DFT results

[DFT (LDA)] Ga2SbP (space group P-4m2): enthalpy of mixing ΔH_mix from the F-43m end members GaP and GaSb = 62.64 meV atom⁻¹